DFT results

Crystal & Symmetry & Theory & Result \\
\hline
GaCu$_2$Hf$_2$ & P4/mbm, no. 127 & r2SCAN & computed band gap E$_g$ 0.00 eV \\
Ni$_7$Lu$_3$B$_2$ & P6$_3$/mmc, no. 194 & r2SCAN & volume-specific absorption cross-section σ$_{abs}$/V of a small sphere in H₂O (400–700 nm) 17 μm²/μm³; volume-specific absorption cross-section σ$_{abs}$/V of a small sphere in H₂O (700–1350 nm) 4.2 μm²/μm³ \\